crystal; space group; system; method; remark; result
Cd5MgTe6; P2, No. 3; indium-on-cadmium substitution (site 3 of 3), substitution level 1/10; HSE06 hybrid DFT; doubtful: it includes the strain energy of another functional's geometry; substitution energy 1.16 eV
Ni13V2 (001) surface; P-1, No. 2; film thickness 12.3 Å; r2SCAN meta-GGA; -; work function 4.64 eV
Zn4HgS2Te3 (11-20) surface; R3m, No. 160; film thickness 8.3 Å; DFT-LDA; -; ionization energy 5.39 eV
Ta2CN (11-20) surface; P3m1, No. 156; film thickness 4.8 Å; DFT-LDA; -; work function 4.12 eV
Pt2Si; P31m, No. 157; iron-on-silicon substitution (9-fold site), substitution level 1/9; DFT-LDA; doubtful: it includes the strain energy of another functional's geometry; substitution energy 2.56 eV
Cu4Hf3Si2; P-62m, No. 189; -; r2SCAN meta-GGA; -; density of states within about 0.4 eV of the Fermi level 0.310 states/eV per atom
NiRuHfSc; F-43m, No. 216; cobalt-on-ruthenium substitution, substitution level 1/8; r2SCAN meta-GGA; -; substitution energy 1.06 eV
PtNiTa5Ti; Pmm2, No. 25; -; HSE06 hybrid DFT; -; "density of states within about 0.4 eV of the Fermi level 0.516 states/eV per atom; shear modulus (Hill average) 113.8 GPa; Young's modulus (Hill average) 291.1 GPa; highest zone-centre vibration of the computed cell 358.7 cm⁻¹; energy of mixing from TiTa5Pt2 and TiTa5Ni2 in the P-4m2 structure 4.675 meV/atom; Poisson's ratio (Hill average) 0.280"
Al2BaGe2 (101) surface; I4/mmm, No. 139; film thickness 12.1 Å; GGA-PBEsol; -; work function 4.14 eV
CoFe3Mo; P1, No. 1; -; r²SCAN+rVV10; doubtful; theoretical band gap 0.00 eV
InKH; R-3m, No. 166; -; r2SCAN meta-GGA; -; "lattice constant a 5.125 Å; lattice constant c 20.87 Å"
CuPt4; I4/m, No. 87; -; GGA-PBEsol; -; bulk modulus 264 GPa
Ga2SrO4; Ama2, No. 40; neutral oxygen self-interstitial, 42-atom simulation cell; HSE06 hybrid DFT; -; largest shift of a host atom 0.281 Å
Sc7Y; Fm-3m, No. 225; zirconium-on-yttrium substitution, substitution level 1/4; GGA-PBEsol; -; substitution energy -0.23 eV
Pd7Rh2; P-31m, No. 162; -; GGA-PBEsol; -; volume 14.3 Å³ per atom
orthorhombic MnCsO4 (001) surface; -; film thickness 4.0 Å; GGA-PBEsol; -; surface energy 0.09 J/m²
CuCs3F6; P-1, No. 2; neutral fluorine vacancy (site 3 of 3), 30-atom simulation cell; DFT-LDA; -; "net spin moment of the cell 5 μB; largest spin moment on one atom 1.027 μB"
InYI6; -; freestanding sheet; HSE12s; -; ionization energy 7.28 eV
PbLaO2Cl (001) surface; P21/m, No. 11; film thickness 15.8 Å; PBEsol+D3; -; theoretical band gap 3.13 eV
Fe2MnSi; Fm-3m, No. 225; chromium-on-manganese substitution, substitution level 1/8; HSE06 hybrid DFT; doubtful: the cell isn't fully relaxed; "density of states within about 0.4 eV of the Fermi level 0.152 states/eV per atom; spin polarisation near the Fermi level 97.95 %; net spin moment of the cell 23 μB; largest spin moment on one atom 3.698 μB"
Ag3PSe4 (100) surface; Pmn21, No. 31; film thickness 11.8 Å; GGA-PBEsol; -; electron affinity 4.34 eV
VNaCs2O4; P21/m, No. 11; -; r2SCAN meta-GGA; -; shortest distance between two atoms 1.709 Å
VNb2C2 (001) surface; C2/m, No. 12; film thickness 11.0 Å; v2-sregTM; -; density of states within about 0.2 eV of the Fermi level 0.642 states/eV per atom
HfO2; C2/m; (010) surface, 11.8 Å film; HSE06 hybrid DFT; -; ionization energy 7.55 eV
orthorhombic perovskite AlScO3; -; carbon-on-oxygen substitution (site 1 of 2), dopant: C, 8.33%; HSE06 hybrid DFT; -; "theoretical widest gap near the Fermi level 1.749 eV; theoretical gap between filled and empty levels 1.677 eV; net spin moment of the cell 2 μB"
Sn5Ge3Si4; Pm, No. 6; -; HSE12s; -; density of states within about 0.4 eV of the Fermi level 0.049 states/eV per atom
AlTi8; I4/mmm, No. 139; tantalum-on-titanium substitution (next to 2 Al and 10 Ti), substitution level 1/24; GGA-PBEsol; -; substitution energy 0.17 eV
Heusler InPd2Mn (110) surface; -; film thickness 4.5 Å; HSE06 hybrid DFT; doubtful: it includes the strain energy of another functional's geometry; surface energy 1.11 J/m²
AlIn2NAs2 (11-20) surface; P3m1, No. 156; film thickness 7.9 Å; r2SCAN meta-GGA; -; theoretical smallest direct gap 0.848 eV
Li2EuGeS4; I-42m; (100) surface, 9.7 Å film; HISS; doubtful: it includes the strain energy of another functional's geometry; surface energy 0.46 J/m²
alpha-quartz SiO2; -; iron-on-silicon substitution, substitution level 1/9; r2SCAN meta-GGA; doubtful; theoretical gap between filled and empty levels 0.970 eV
Cu4Ni3Co; P4mm, No. 99; cadmium-on-copper substitution (site 2 of 3), substitution level 1/16; vdW-DF-cx; doubtful: it includes the strain energy of another functional's geometry; substitution energy 0.51 eV